First-principles data

crystal	case	functional	remark	BE(Zn 2p3/2) relative to E_vac of the surface prior to adsorption (single-line experimental calibration) [eV]
hydroxylated (0001) surface of wurtzite ZnO with 5.6 bridging OH groups per nm²	surface Zn atom (bonded to 4 O; 1.4 Å below the adsorbate-free surface's top heavy atom) beside intact adsorbed SiMe3(NMe2), surface coverage 0.92 nm⁻²	HSE06 ΔSCF on r2SCAN+rVV10 geometries	its lab check passed, but had no case like this; the slab has an unscreened polarization field; the slab's own field lowers the top's lines by roughly 0.2 eV against the substrate's; its calibration, in a metal, may not carry over; a bond of the surface opens	1024.74